Calculated properties

| compound | symmetry | case | method | remark | result |
|---|---|---|---|---|---|
| cubic Ag3Pt | Pm-3m, cubic | uniaxial [001] strain of +2%, laterally clamped | HSE06 hybrid DFT | - | density of states within about 0.2 eV of the Fermi energy 0.248 states/eV per atom; ⟨v_F⟩ 11.23 10⁵ m/s; energy relative to the unstrained structure 2.866 meV atom⁻¹; uniaxial normal stress (compression negative) 2.808 GPa |
| tetragonal ordered Mg0.5Cd0.25Zn0.25O | P4mm, tetragonal | - | DFT (PBEsol) | - | lowest Γ-point phonon frequency excluding acoustic modes (imaginary reported as negative) 91.84 cm^-1; orientationally averaged electronic relative permittivity ε_r,∞ 4.553; long-wavelength refractive index n_∞ averaged over polarisation directions 2.134; n_e − n_o -0.096 |
| orthorhombic RuTi2Si2 | Immm, orthorhombic | - | TM | - | formation energy -0.83 eV/atom |
| CsLiCu2Br4 | I222 | +0.5% uniaxial strain along [100] | DFT (PBEsol) | without LO-TO splitting | maximum zone-center phonon frequency (no LO-TO splitting) 312 cm^-1 |
| NaRbTa2S4 | P-3m1 | - | HSE06 hybrid DFT | - | calculated direct band gap 1.685 eV |
| tetragonal AgCuMg4 | P4/mmm, tetragonal | - | DFT (PBEsol) | - | electrical resistivity at 300 K 4.8 μΩ-cm |
| tetragonal InLaAl2Si | I4mm, tetragonal | - | optB88-vdW | - | atomic volume 22.1 Å3/atom |
| orthorhombic Pt2Ir2Ba4C3N | Fmmm, orthorhombic | - | PET-OMat-S (machine-learned potential) | without LO-TO splitting | maximum zone-center phonon frequency (no LO-TO splitting) 826 cm^-1 |
| hexagonal Cu3W | P6_3/mmc, hexagonal | in the unit cell of WIr3 | DFT (PBEsol) | - | ρ_ab (phonon-limited, 300 K) 79.89 μΩ-cm; phonon resistivity ρ_ph parallel to c at room temperature 62.29 μΩ-cm; electron-phonon coupling parameter 0.426; 300 K electron mean free path 2.799 nm |
| cubic CdCsCl3 | - | under biaxial strain of +4.5% in the (001) plane, other dimensions fixed | BLYP | - | energy relative to the unstrained structure 22.28 meV atom⁻¹; mean in-plane stress σ_∥ (positive = tensile) 2.196 GPa |
| orthorhombic ordered Mg0.75Cd0.25O | Pmm2, orthorhombic | - | rSCAN | - | electron effective mass m* 0.32 m_0 |
| CrCoPt2 | P4/mmm | - | HISS | doubtful: the cell isn't fully relaxed | magnetization M 1.60 μB/atom |